DFT results

Within DFT (PBEsol), a film, in (10-10) orientation, of Li<sub>3</sub>LaAs<sub>2</sub> (~11 Å thick, outermost Li replaced by Ag) is found to have a theoretical E<sub>g</sub> of 0.24 eV. Within DFT (PBEsol), substitutional Se on the Cl site (site 1 of 2) in CaHCl<sub>2</sub> [#2] (substituted fraction x = 1/20) is found to have a total magnetic moment per cell of 1 μ_B and a largest single-site spin moment (m<sub>max</sub>) of 0.671 μ_B. Within DFT (r2SCAN), Fe substituting for Zn in stannite Cu2ZnGeSe4 [I-42m] (1 in 4) is found to have a total magnetic moment per cell of 4 μ_B and a largest single-site spin moment (m<sub>max</sub>) of 3.334 μ_B. A (100)-oriented surface of YCo<sub>2</sub>Si<sub>2</sub> [#139] (5.7-Å-thick slab) was studied in hybrid DFT (HSE06) (remark: doubtful: it includes the strain energy of another functional's geometry), where its surface energy γ equals 2.48 J m-2. Within hybrid DFT (HSE06), Ta2NbW6Al3 [Immm] (remark: doubtful: it relaxed to a cell whose proportions differ from the given one's by over 8%) is found to have a density of states within about 0.4 eV of the Fermi energy of 0.509 states/eV per atom and an enthalpy of mixing ΔH<sub>mix</sub> from the Fm-3m end members TaW<sub>2</sub>Al and NbW<sub>2</sub>Al of -3.754 meV per atom. Within hybrid DFT (HSE06), a neutral Ar interstitial in Ba2Au5Ge3 [P-4m2] (30-atom cell) is found to have a density of states within about 0.4 eV of the Fermi energy of 0.272 states/eV per atom. A (001)-oriented surface of VCoSi [#62] (13.5-Å-thick slab) was studied in DFT (r2SCAN), where its density of states within about 0.2 eV of the Fermi energy equals 0.813 states/eV per atom. Within DFT (r2SCAN), LaAu3 [P63/mmc] (remark: doubtful) is found to have a c-axis lattice parameter of 4.687 Å. Substitutional K on the Sr site in SrCu<sub>2</sub>O<sub>3</sub> [#65] (substituted fraction x = 1/9) was studied in DFT (PBEsol), where its density of states within about 0.4 eV of the Fermi energy equals 0.300 states/eV per atom. Within DFT (PBEsol), wolframite-type ferrous molybdate is found to have a net magnetization of 0.67 Bohr magnetons per atom. Cs<sub>2</sub>Rb<sub>2</sub>Na<sub>8</sub>As<sub>3</sub>P [#42] was studied in SevenNet-0 (machine-learned potential) (remark: doubtful: it relaxed to a cell whose proportions differ from the given one's by over 8%), where its bulk modulus equals 12 GPa. Within r²SCAN+SOC, LaPdSn [P-62m] is found to have a formation enthalpy of -0.99 eV atom⁻¹. Within MS0, substitutional B on the C site in W<sub>2</sub>Cr<sub>2</sub>CN<sub>3</sub> [#187] (substituted fraction x = 1/4) is found to have a substitution energy of -0.54 eV. Substitutional Lu on the Sc site in CsSc<sub>2</sub>F<sub>7</sub> [#65] (substituted fraction x = 1/8) was studied in DFT (PBEsol), where its theoretical largest E<sub>g</sub> near the Fermi energy equals 5.495 eV and its theoretical occupied-unoccupied gap equals 5.495 eV. Within DFT (r2SCAN), substitutional I on the Se site (site 3 of 3) in wurtzite-stannite copper zinc silicon selenide (substituted fraction x = 1/16) is found to have a theoretical largest E<sub>g</sub> near the Fermi energy of 0.649 eV and a theoretical occupied-unoccupied gap of 0.000 eV. In the lab, undoped Cu2ZnSiSe4 (orthorhombic, wurtzite-derived, Pmn21) shows a band gap of 2.2 eV. Al<sub>5</sub>PAsSb<sub>3</sub> [#160] was studied in DFT (LDA), where its theoretical largest E<sub>g</sub> near the Fermi energy equals 0.274 eV and its theoretical occupied-unoccupied gap equals 0.274 eV.